DFT results

1. NaTl4O2I in I4/mcm: r²SCAN+rVV10 density 8.02 g/cm³, ΔE vs. competing phases 204 meV atom⁻¹, atomisation energy per atom 2.89 eV atom⁻¹
2. Cr3Al5Mn4O16 in Pm, #6: r²SCAN+U density 4.45 g/cm³, ΔE vs. competing phases 37 meV atom⁻¹
3. BaLiSb in P63/mmc, #194: DFT-r2SCAN density 4.58 g/cm³, ΔE vs. competing phases -66 meV atom⁻¹, atomisation energy per atom 3.20 eV atom⁻¹
4. gallium tantalate in Cmmm, #65: DFT-r2SCAN density 8.01 g/cm³, ΔE vs. competing phases 30 meV atom⁻¹, atomisation energy per atom 6.35 eV atom⁻¹